{"compound": "Fe2Co2PtNi", "space_group": "P-3m1, No. 164", "method": "HSEsol", "electronic density of states near the Fermi level (within about 0.2 eV) [states/eV per atom]": 0.225, "degree of spin polarisation around E_F [%]": -15.47, "maximum local spin moment [μ_B]": 3.309}
{"compound": "FeRuRh8Ni2", "space_group": "Cm, No. 8", "method": "MS-PBEl", "magnetization M [Bohr magnetons per atom]": 0.6}
{"compound": "MgZn3Ge2O8", "space_group": "R-3m", "method": "rigid-ion Morse (force field)", "VRH shear modulus G [GPa]": 89.73, "Hill-averaged Young's modulus [GPa]": 230.9, "frequency of the highest optical mode at Γ in the computed cell [cm⁻¹]": 886.5, "ΔH_mix relative to Mg2GeO4 (Fd-3m) and Zn2GeO4 (Fd-3m) [meV atom⁻¹]": 0.863, "ν_H": 0.286, "polycrystalline longitudinal elastic wave velocity v_l [km s⁻¹]": 7.199}
{"compound": "Sc5Ge3", "space_group": "P63/mcm, No. 193", "system": "Ag on the Sc site (Ag_Sc) (15-fold site), substitution level 1/20", "method": "vdW-DF-C09", "electronic density of states near the Fermi level (within about 0.4 eV) [states/eV per atom]": 0.671}
{"compound": "La3Pt2Zn4", "space_group": "C2/m, No. 12", "system": "Ni on the Pt site (Ni_Pt), substitution level 1/6", "method": "vdW-DF3-opt2", "electronic density of states near the Fermi level (within about 0.4 eV) [states/eV per atom]": 0.747}
{"compound": "Ta5Al3", "space_group": "Fmmm", "system": "Sn substituting for Ta (14-fold site), 1 in 20", "method": "PET-OMat-S (machine-learned potential)", "substitution energy E_sub [eV]": 1.4}
{"compound": "CsK2InBr4", "space_group": "I4/mmm, No. 139", "method": "GGA-PBEsol", "hole effective mass m_h* harmonically averaged over directions [mₑ]": 0.444, "VRH shear modulus G [GPa]": 6.71, "Hill-averaged Young's modulus [GPa]": 17.64, "elastic stiffness constant C11 [GPa]": 36.33, "elastic stiffness constant C12 [GPa]": 4.76, "elastic stiffness constant C13 [GPa]": 5.45}
{"compound": "Nb4Ru (001) surface", "space_group": "C2/m, No. 12", "system": "8.5 Å thick layer", "method": "HSE03+SOC", "electronic density of states near the Fermi level (within about 0.2 eV) [states/eV per atom]": 0.788}